Sr$_{3}$Mg$_{4}$Ga$_{4}$ in Immm, No. 71 / r2SCAN / colour CIELAB (L*): 83 / colour CIELAB (a*): -4 / colour CIELAB (b*): -2 / colour CIELAB (C*): 4
MgAu$_{5}$Zn in P4/mmm, No. 123 / r2SCAN / colour CIELAB (L*): 92 / colour CIELAB (a*): -2 / colour CIELAB (b*): 15 / colour CIELAB (C*): 15
Ti2AgZn in P4/mmm / r2SCAN / colour CIELAB (L*): 77 / colour CIELAB (a*): -1 / colour CIELAB (b*): -2 / colour CIELAB (C*): 2
Sc$_{4}$NiZn$_{2}$Ga in R$\bar{3}$m, No. 166 / r2SCAN / colour CIELAB (L*): 73 / colour CIELAB (a*): 2 / colour CIELAB (b*): 0.00 / colour CIELAB (C*): 2
YbPdSn$_{2}$ in Cmcm, No. 63 / r2SCAN / colour CIELAB (L*): 78 / colour CIELAB (a*): -2 / colour CIELAB (b*): 2 / colour CIELAB (C*): 3
Mn$_{2}$Hg$_{5}$ in P4/mbm, No. 127 / r2SCAN / colour CIELAB (L*): 86 / colour CIELAB (a*): -1 / colour CIELAB (b*): 1 / colour CIELAB (C*): 2
YSc$_{2}$NiCu$_{2}$Al$_{3}$ in Amm2, No. 38 / r2SCAN / colour CIELAB (L*): 77 / colour CIELAB (a*): 2 / colour CIELAB (b*): -1 / colour CIELAB (C*): 2
Zr3SnO in Cmcm / r2SCAN / colour CIELAB (L*): 77 / colour CIELAB (a*): -1 / colour CIELAB (b*): 4 / colour CIELAB (C*): 4
MgAu$_{2}$In$_{2}$ in Pmmn, No. 59 / r2SCAN / colour CIELAB (L*): 84 / colour CIELAB (a*): 2 / colour CIELAB (b*): 1 / colour CIELAB (C*): 3
La$_{2}$RhIr$_{4}$B$_{4}$ in Fmmm, No. 69 / r2SCAN / colour CIELAB (L*): 75 / colour CIELAB (a*): -1 / colour CIELAB (b*): 4 / colour CIELAB (C*): 4
spinel CuRh$_{2}$S$_{4}$ in Fd$\bar{3}$m, No. 227 / r2SCAN / colour CIELAB (L*): 71 / colour CIELAB (a*): 1 / colour CIELAB (b*): -7 / colour CIELAB (C*): 7
V$_{3}$Al$_{2}$N in P4$_{1}$32, No. 213 / r2SCAN / colour CIELAB (L*): 75 / colour CIELAB (a*): 1 / colour CIELAB (b*): -1 / colour CIELAB (C*): 1
LaMgGa in Pnma, No. 62 / r2SCAN / colour CIELAB (L*): 83 / colour CIELAB (a*): -2 / colour CIELAB (b*): -2 / colour CIELAB (C*): 2
MgRuGa in I4mm / r2SCAN / colour CIELAB (L*): 73 / colour CIELAB (a*): -5 / colour CIELAB (b*): -3 / colour CIELAB (C*): 6
Ca8RhAu2 in C2/m / r2SCAN / colour CIELAB (L*): 82 / colour CIELAB (a*): 0.00 / colour CIELAB (b*): 4 / colour CIELAB (C*): 4
Mg$_{2}$AgZn$_{2}$ in C2/c, No. 15 / r2SCAN / colour CIELAB (L*): 91 / colour CIELAB (a*): 0.00 / colour CIELAB (b*): -1 / colour CIELAB (C*): 1
Ba$_{2}$Au$_{3}$Ga$_{4}$Sn in P$\bar{4}$m2, No. 115 / r2SCAN / colour CIELAB (L*): 80 / colour CIELAB (a*): 1 / colour CIELAB (b*): 6 / colour CIELAB (C*): 6
Ba2AuGaP in P21/m / r2SCAN+rVV10 / colour CIELAB (L*): 63 / colour CIELAB (a*): -1 / colour CIELAB (b*): -9 / colour CIELAB (C*): 9
LaAu4In5 in C2/m / r2SCAN / colour CIELAB (L*): 84 / colour CIELAB (a*): 1 / colour CIELAB (b*): 2 / colour CIELAB (C*): 2
CaMg$_{2}$Ga$_{6}$ in P6/mmm, No. 191 / r2SCAN / colour CIELAB (L*): 90 / colour CIELAB (a*): -2 / colour CIELAB (b*): 0.00 / colour CIELAB (C*): 2
BaMg$_{2}$Ni in Cmcm, No. 63 / r2SCAN / colour CIELAB (L*): 81 / colour CIELAB (a*): 0.00 / colour CIELAB (b*): -2 / colour CIELAB (C*): 2
Sc$_{3}$PSe$_{2}$ in C2/m, No. 12 / r2SCAN / colour CIELAB (L*): 51 / colour CIELAB (a*): 4 / colour CIELAB (b*): -9 / colour CIELAB (C*): 10
SrHfZn$_{4}$ in P6/mmm, No. 191 / r2SCAN / colour CIELAB (L*): 77 / colour CIELAB (a*): 0.00 / colour CIELAB (b*): -2 / colour CIELAB (C*): 2
RhPdGe in Pnma / r2SCAN / colour CIELAB (L*): 78 / colour CIELAB (a*): -2 / colour CIELAB (b*): 4 / colour CIELAB (C*): 5